First-principles data

| Crystal | Symmetry | Theory | Computed minimum vertical band gap [eV] | expt. |
|---|---|---|---|---|
| ZnO | P42/mnm | r²SCAN | 1.207 | ZnO (P63mc): band gap 3.3 eV (298 K) |